DFT results

amorphous SiO<sub>2</sub> with 4.1 OH/nm², band of the Si-O stretch of O bonded to C and Si (mixed with the C-C stretch of CH3 bonded to C; one mode per cell) at the reacting site after the step O-H* + SiMe3(OEt) → O-SiMe2(OEt)* + CH4, 1.5 nm² cell; GGA-PBEsol (remark: such values missed their lab check in r2SCAN+rVV10; one small patch, and a learned potential made the glass; the product may have lower forms); ω<sub>harm</sub> 919 1/cm